Computed values

* DyIr2Si2 (I4/mmm), (001) surface: r²SCAN surface energy 1.71 J/m2
* Cd1 Hg1 Mg2 S4 (#121): r²SCAN formation energy -1.08 eV/atom